Calculated properties

| crystal | symmetry | case | method | remark | result | experiment |
|---|---|---|---|---|---|---|
| cubic Al2OZr3 | No. 213 | - | r²SCAN | - | ρ 5.71 g/cm³; energy above the convex hull of competing phases 4 meV atom⁻¹; cohesive energy per atom 5.84 eV per atom; N(EF) 0.30 per eV per atom | - |
| defect chalcopyrite CdIn2Te4 | No. 82 | - | r2SCAN+rVV10 | - | ρ 5.73 g/cm³; energy above the convex hull of competing phases -18 meV atom⁻¹; cohesive energy per atom 2.85 eV per atom | density = 5.9 g/cm³ (defect chalcopyrite) |
| TlLu17Ga18O54 | P3m1 | - | r²SCAN | - | ΔHf -2.9 eV per atom | - |
| HgGa2O4 | Fd-3m | (100) surface | r²SCAN | may be polar | surface energy per unit area 1.2 J/m^2 | - |
| α-As2Ni(001) surface | - | no spin | r²SCAN | - | surface energy per unit area 0.8 J/m^2 | - |
| Ag7NiAl7SiTe16 | P2 | - | HSEsol | - | theoretical VBM–CBM gap 0.0 eV | - |
| rhombohedral Cd2F4H3N | No. 166 | - | r2SCAN+rVV10 | - | ΔHf -1.6 eV per atom | - |
| hexagonal BaF2(10-11) surface | No. 189 | - | r²SCAN | - | surface energy per unit area 0.6 J/m^2 | BaF2 (Fm-3m): surface energy = 0.28 J/m² (experimental) |